Task: estimate the PBEsol ΔSCF on r²SCAN+rVV10 geometries result for an F atom (in F5W; bonded to W, and to Zn of the surface) of the adsorbed product of the step O-H* + WF6 → O-WF5* + HF on (0001) face of wurtzite-structure ZnO after hydroxylation, carrying 5.6 OH bridges per nm² (areal coverage of 0.92 per square nanometer) (remark: not checked against measurements; the slab has an unscreened polarization field; the product may have lower forms).
Answer: EB(F 1s) − EB(F 1s, F bonded to W in WF6 gas) -5.70 eV

Q: What does CCSD(T)//ωB97X-D3(BJ) give for the gas-phase ion-pair dissociation e⁻ + IrClBr3 → IrClBr2⁺ + Br⁻ + e⁻ (remark: not checked against measurements; a ground state's spin is unsure)?
A: The thermodynamic threshold energy at 0 K is 7.76 eV.

Q: What does harmonic transition-state theory on r²SCAN+rVV10//rev-vdW-DF2 give for the dissociation of adsorbed NHNH into adsorbed NHN and H on Ru(0001) (remark: the same calculation in rev-vdW-DF2 missed its lab check on barriers)?
A: The base-10 logarithm of the forward reaction rate constant in s⁻¹ at 200 °C is 3.6, the base-10 logarithm of the forward reaction rate constant in s⁻¹ at 300 °C is 5.3, the base-10 logarithm of the forward reaction rate constant in s⁻¹ at 400 °C is 6.6, the log10 of the reverse reaction rate per site in s⁻¹ at unit coverages and 300 °C is 1.9 and the log10 of the reaction probability per gas-surface collision at 300 °C is 0.0.

Q: What does harmonic transition-state theory on RPBE//rev-vdW-DF2 give for the reaction SiBr4* → SiBr3* + Br* on Si-terminated ZrSi2(021) (axes c < a < b) (remark: the reactant is unbound in this method, so this means little)?
A: The base-10 logarithm of the forward reaction rate constant in s⁻¹ at 200 °C is 9.9, the base-10 logarithm of the forward reaction rate constant in s⁻¹ at 300 °C is 10.5 and the base-10 logarithm of the forward reaction rate constant in s⁻¹ at 400 °C is 10.8.

Task: estimate the LAK on r²SCAN geometries result for 4H-SiC (P63mc) doped with arsenic to 3.0×10²¹ cm⁻³ (6.25% of the carbon sites) (uncharged dopants in a regular array, each on a hexagonal site next to 4 silicon atoms, r2SCAN lattice as before doping, 3m symmetry at the dopant, SOC ignored) (remark: not checked against measurements).
Answer: calculated intrinsic band gap of the host material 3.008 eV

Task: estimate the HSE06 on r²SCAN geometries result for an O atom (bonded to 1 In and 2 Ga; 2.84 Å from the defect) at interstitial H (charge +1; as a hydroxyl; nearest metals Zn at 2.2 Å, Ga at 2.5 Å, In at 2.6 Å, In at 2.9 Å and In at 2.9 Å) in amorphous multicomponent oxide with In, Ga and Zn cations in a mole ratio of 3:1:2 (remark: such values missed their lab check; a learned potential made the glass).
Answer: ¹⁷O quadrupole coupling constant (C_Q) 5.52 MHz

Q: What does GGA-PBEsol give for tetragonal (P42/nmc) HfO2 with Si on 6.25% of the cation sites (clamped to the polar phase's (001) plane at 0% biaxial strain, in its own lowest orientation, one quasi-random Hf30Si2O64 cell) (remark: not checked against measurements; the tetragonal cell is distorted, and is tetragonal only on average)?
A: The average high-frequency dielectric constant ε∞ is 4.99.

Task: estimate the rev-vdW-DF2//r²SCAN+rVV10 result for the reaction AsH3(g) → AsH2* + H* (dissociative adsorption) at the two atoms of one dimer (bare Si and bare Si) on clean Si(001)-2×1, calculated in a cell of four dimers (cell cross-section 1.18 nm² parallel to the surface) (remark: r2SCAN+rVV10 missed its lab check on barriers).
Answer: forward reaction barrier from the adsorbed state 0.56 eV, transition-state energy relative to the separated reactants -0.29 eV and activation energy for the back reaction 2.00 eV

Q: What does ωB97X-D3(BJ) give for gaseous BBr⁻ (doublet, anion of: boron monobromide)?
A: The boron–bromine distance is 2.111 angstrom.

Q: What does ωB97M(2) with measured sublimation enthalpies give for the MoF6/CH3CH(CH3)OH process for Mo, MoF6(g) + 3 CH3CH(CH3)OH(g) → Mo(s) + 3 CH3C(CH3)O(g) + 6 HF(g) (remark: the same calculation in ωB97M-V missed its lab check)?
A: The reaction enthalpy at 298 K is 1.61 eV.

Task: estimate the PBE0-D3(BJ)//ωB97X-D3(BJ) result for the gas-phase dissociative electron attachment e⁻ + Me2S2 → CH3SSCH2⁻ + H (parent molecule: dimethyl disulfide) (remark: not checked against measurements).
Answer: thermodynamic threshold energy at 0 K 2.44 eV

Task: estimate the CCSD(T)//ωB97X-D3(BJ) result for the vapor-phase ligand metathesis of Ga(C2H5)3 with AlH3 giving GaH(C2H5)2 and AlH2(C2H5) (remark: not checked against measurements).
Answer: heat of reaction ΔH at 298 K -1.5 kJ/mol

Q: What does r²SCAN-D4//ωB97X-D3(BJ) give for the electron-attachment-induced cleavage of vapor-phase WH2F4 into neutral WH2F3 and the atomic fluorine anion (remark: not checked against measurements)?
A: The thermodynamic threshold energy at 0 K is 1.84 eV.

Q: What does r2SCAN meta-GGA give for polar orthorhombic (Pca21) HfO2 with Ce on 12.5% of the cation sites, with the dopants filling adjacent cation planes in turn, normal to the polar phase's c axis (stress-free, Hf28Ce4O64 cell, single domain, axis 1 the long one and 3 along the polarization as counted from fluorite) (remark: not checked against measurements)?
A: The elastic stiffness constant C44 is 90 GPa, the elastic stiffness constant C55 is 79 GPa and the elastic stiffness constant C66 is 120 GPa.

Q: What does PBEsol on HSE06 geometries give for Ga-site Ag in IGZO (space group P2/m, no. 10) (Ga and Zn ordered in rows, charge -1, spin 1/2, about Cs symmetry, nucleus: Zn with 5 O at 2.00 to 2.13 Å, 3.12 Å from the atom with the most spin, mean of 2 alike) (remark: the isotropic part lacks core polarization)?
A: The ⁶⁷Zn Fermi contact parameter a is -4.96 MHz and the axial component (A∥ − A_iso)/2 of the ⁶⁷Zn hyperfine tensor is 0.20 MHz.

Task: estimate the transition-state theory on ωB97M-V//r²SCAN+rVV10 result for the reaction H2(g) + CH3* → H* + CH4(g) (exchange with a surface group; the molecule's H atom bonds to the surface group's C atom, and the rest of the molecule stays on the surface) at a surface Ga atom on otherwise uncovered (10-10) surface of GaN (neighbouring N site occupied by H, cell area 1.32 nm²) (remark: not checked against measurements).
Answer: log10 of the number of barrier crossings per second per free site from the gas at 1 Torr, 700 °C -3.2, log10 of the number of barrier crossings per second per free site from the gas at 1 Torr, 900 °C -2.1 and log10 of the number of barrier crossings per second per free site from the gas at 1 Torr, 1100 °C -1.3

Q: What does PBE0-D3(BJ)//ωB97X-D3(BJ) give for gaseous OsF5⁻ (quintet, anion of: osmium pentafluoride)?
A: The Eel(S = 1) − Eel(S = 2) is 0.48 eV.

Q: What does r²SCAN+rVV10 on r²SCAN geometries give for an extra Co atom in amorphous SiOCN with 11% H (charge 0, mean over cells' lowest sites) (remark: not checked against measurements; the glass is a bond-switching model)?
A: The incorporation energy with respect to bulk Co is 1.91 eV and the solution energy referenced to the isolated Co atom is -2.98 eV.

Task: estimate the r²SCAN+rVV10 result for a Si dangling bond back-bonded to three O atoms near the interface of SiO2 on Si0.5Ge0.5(001) strained to Si (3.6 Å into the amorphous SiO2 from interface 2, total charge 0, reaction: Si• + H2O → Si-OH + H) (remark: one path at one site in one model; an end point may not be fully relaxed; the path dips below its start; not checked against measurements).
Answer: Ea (forward) 0.42 eV and energy of the final state relative to the initial state -0.34 eV

Q: What does collision theory for hard spheres 5 Å across give for the vapor-phase ligand metathesis of InF3 with Zn(C2H5)2 giving In(C2H5)F2 and Zn(C2H5)F (remark: not checked against measurements; no saddle was found, and the real rate may be far lower; the pair may be trapped as a complex)?
A: The log10 rate constant (upper bound, cm3 molecule-1 s-1, 100 °C, high-P limit) is -9.6, the log10 rate constant (upper bound, cm3 molecule-1 s-1, 200 °C, high-P limit) is -9.5, the log10 rate constant (upper bound, cm3 molecule-1 s-1, 300 °C, high-P limit) is -9.5 and the log10 rate constant (upper bound, cm3 molecule-1 s-1, 400 °C, high-P limit) is -9.5.

Q: What does DFT-LDA give for a 4-layer stack of InSe in AbbA BccB CbbC BccB stacking (registry given bottom first, anions in caps) (remark: not checked against measurements)?
A: The VB edge position relative to E_vac on the upper side is -5.581 eV and the EC − E_vac,top is -4.875 eV.

Task: estimate the HSE06 hybrid DFT result for O-site F complexed with the O vacancy in monoclinic zirconia (ground-state configuration along the migration path) (remark: the pair may not be bound; a rival form or path lies close; not checked against measurements).
Answer: relaxation volume for q = +3, EF at the VBM 1.1 Å3 and ΔV_rel (q = +3, EF = EC) -0.6 Å3

Q: What does ωB97M-V/SMD//B3LYP-D4 with no outer waters give for aqueous [Ca(C2O4)(H2O)6] (dodecahedral, singlet, ligand bound by 2 carboxyl O; ligand, in any protonation state: oxalate)?
A: The E_HOMO is -9.367 eV, the lowest virtual orbital energy εL (possibly a diffuse state) is 0.466 eV, the continuum solvation energy is -399.2 kJ/mol and the net dipole moment is 31.91 D.

Task: estimate the ωB97M-V/C-PCM//B3LYP-D4 result for the aqueous cleavage of the Si-N bond of SiH2(NH2)-NHSiH3 (a cluster model of hydrogen-rich nitride or polysilazane) by F⁻ (3 further explicit waters, etchant at 1 mol/L, associative path) (remark: this method missed its lab check).
Answer: Gibbs free energy change for forming the third intermediate (adduct) from the isolated reactants at 25 °C 27.8 kJ/mol, fourth transition-state free energy with respect to infinitely separated reactants (hydrogen transfer, 25 °C) 53.1 kJ/mol, Gibbs free energy of the fourth intermediate (adduct) relative to the separated reactants at 25 °C 48.3 kJ/mol, ΔG(TS5, Si-N breaking) at 25 °C relative to separated reactants 47.2 kJ/mol and free energy of the product complex with respect to the isolated reactants at 25 °C -4.2 kJ/mol